{"formula": "θ-tantalum(III) nitride", "case": "arsenic dopant on a tantalum site, 1 out of 18", "xc": "PET-OMAD-S (machine-learned potential)", "substitution energy [eV]": 4.43}